* VNi2Si (space group P21/m): DFT (PBEsol) formation energy per atom -0.46 eV atom⁻¹